Simulation summary

Task: estimate the SevenNet-l3i5 (machine-learned potential) result for the (100) surface of CeCuOTe [No. 129] (4.0 Å thick).
Answer: surface energy γ 0.43 J/m2